Computed values

ordered Ta0.5Nb0.5As in Imm2, +2.4% biaxial strain in the (001) plane / PBEsol (remark: without LO-TO splitting) / highest optical phonon frequency at Γ: 261 1/cm
TiCo6Pt5 in Cmmm / PBEsol (remark: without LO-TO splitting) / highest optical phonon frequency at Γ: 263 1/cm
Pd2CuGa in P4/mmm / WC (remark: without LO-TO splitting) / highest optical phonon frequency at Γ: 228 1/cm
MgIn2SnN4 in Pmm2 / PET-MAD-S 1.6 (machine-learned potential) (remark: without LO-TO splitting) / highest optical phonon frequency at Γ: 649 1/cm